First-principles data

| compound | symmetry | system | functional | result | experiment |
|---|---|---|---|---|---|
| YScO3 | Pnma | temperature: 300 | Boltzmann equation in PET-MAD, on a structure that the potential relaxed and DFT didn't | directionally averaged lattice contribution to the thermal conductivity at 300 K (MLFF + BTE) 4.56 W m⁻¹ K⁻¹; κph at 300 K along the most thermally conductive direction, from the BTE using a machine learning potential (MLP) 5.18 W m⁻¹ K⁻¹; min. principal κL (300 K, BTE, MLIP) 3.76 W m⁻¹ K⁻¹; ratio of κL along the most conductive direction to that along the least conductive at 300 K (Boltzmann transport, ML interatomic potential) 1.38; κL,avg (300 K, isotopically pure, BTE, MLIP) 4.56 W m⁻¹ K⁻¹; MLIP-BTE average phonon linewidth normalized by frequency at 300 K 2.72 % | YScO3 (cubic sesquioxide, Ia-3): thermal conductivity 4.1 W/(m K) (single crystal, undoped) |
| V2IrC | P63/mmc | - | r²SCAN | computed E_gap 0.00 eV | - |
| TaRuP | Pnma | - | r²SCAN | solar absorptivity of a planar surface 44 %; luminous transmittance in daylight (200 nm film) 0.00 %; plasmonic quality factor −ε1/ε2 at 555 nm 0.00; reflectance R at λ = 555 nm 55 %; ΔR between polarizations at 555 nm 10 points | - |
| Hf6CO | P-31c | - | phonons alone in r²SCAN, at 300 K | electronic mean free path ℓ at T = 300 K calculated with r²SCAN 9.0 nm | - |
| BaNb4O6 | P4/mmm | - | r²SCAN | middle principal plasma frequency normalised by the highest 1; solar absorptivity of a planar surface 59 %; luminous transmittance in daylight (10 nm film) 37 %; plasmonic quality factor −ε1/ε2 at 633 nm 0.00; reflectance R at λ = 633 nm 42 %; ΔR between polarizations at 633 nm 5 points | - |
| CaP2 | I4122 | - | r²SCAN | formation enthalpy -0.69 eV per atom | - |
| TaRu7 | P-6m2 | - | r²SCAN | formation enthalpy -0.10 eV per atom | - |
| Ba3Ge2B6O16 | P-1 | - | HSE06 | computed minimum direct band gap 6.36 eV; computed band gap with SOC 6.24 eV | - |
| Tm2CdGe2 | P4/mbm | - | r²SCAN | minimum Grüneisen parameter of zone-center modes above 50 cm⁻¹ 1.18; −∂ln ω/∂ln V of the highest-frequency phonon at Γ 1.31; slope of wavenumber versus pressure for the highest mode at the Brillouin zone centre 3.86 cm⁻¹ per GPa; maximum zone-center phonon frequency without the nonanalytic correction 251 cm^-1; pressure coefficient of the highest-frequency Raman mode 3.86 cm⁻¹ per GPa; bulk modulus under hydrostatic pressure 85 GPa | - |
| Ga2S3 | P-3m1 | - | r²SCAN | λ (r2SCAN, electron doping of 0.1 e/atom) 0.45; logarithmic average phonon frequency ω_log at a doping of 0.1 electrons per atom in r2SCAN 15.2 meV; Tc (anisotropic, r2SCAN, 0.1 e⁻/atom doping) 1.2 K; r2SCAN superconducting Tc for n-type doping of 0.1 electrons/atom 1.1 K | - |
| AgZn2BO4 | I-42m | - | Boltzmann equation in r²SCAN | proportion of κL due to wave-like phonon tunnelling at 300 K (Boltzmann equation, r2SCAN) 3.19 %; ratio of maximum to minimum directional lattice thermal conductivity at 300 K from the Boltzmann transport equation with the r2SCAN functional 1.36; κ_lat along the lowest-conductivity axis (T = 300 K, BTE, r²SCAN) 5.25 W m⁻¹ K⁻¹; mean fractional phonon linewidth at T = 300 K from r²SCAN Boltzmann transport calculations 2.00 %; κl,avg (300 K, phonon BTE, r2SCAN) 6.52 W m⁻¹ K⁻¹; average lattice thermal conductivity at 300 K for a grain size of 50 nm (r2SCAN) 3.7 W m⁻¹ K⁻¹ | - |
| Sc2TiO5 | Cmc21 | - | a learned potential, quasi-harmonic to first order, on a structure that the potential relaxed and DFT didn't | thermal expansion coefficient along the c axis at 300 K from a machine-learned potential 6.1 ppm/°C | - |